crystal	space group	case	theory	mean outward NN displacement Δr around the defect [Å]	largest host-atom relaxation distance [Å]
Sr₂LaSbO₆	P2₁/c, No. 14	neutral La_Sr, 40-atom cell	r²SCAN	-0.098	0.260
LaY₂Al₉	C2/m, No. 12	neutral Vac_Al (site 3 of 3), 36-atom cell	r²SCAN	-0.099	0.260
Ga₂AlN₃	Pm, No. 6	neutral Vac_N (site 6 of 6), 24-atom cell	r²SCAN	-0.068	0.099
InAlPAs	Pmm2	neutral As-on-In antisite (next to 2 As and 2 P), 32-atom cell	r²SCAN	-0.005	0.040
PtZn₂Al	P6₃/mmc, No. 194	neutral Al_Zn, 32-atom cell	r²SCAN	0.015	0.106
Ta3Nb3AsP5	Cm	neutral P vacancy (next to 2 Nb and 4 Ta), 36-atom cell	r²SCAN	0.017	0.056
Hf5Co4Pd	P4/mmm	neutral Pd-on-Hf antisite (site 1 of 3), 40-atom cell	r²SCAN	0.083	0.228
Bi₅SbS₄Te₅	P1, No. 1	neutral Vac_Bi (site 2 of 5), 30-atom cell	rVV10	0.087	0.414